DFT results

Crystal; System; Functional; Remark; Stable defect charge from VBM to CBM of amorphous In2O3 [e]
interstitial H near the interface of amorphous HfO2 on amorphous In2O3; 0.6 Å into the amorphous In2O3 from interface 1, bonded to 1 O at charge +1, bonded to 2 Hf + 1 In at charge -1; r²SCAN; "one site in one model; shallow levels aren't counted; its depth differs with its charge"; 1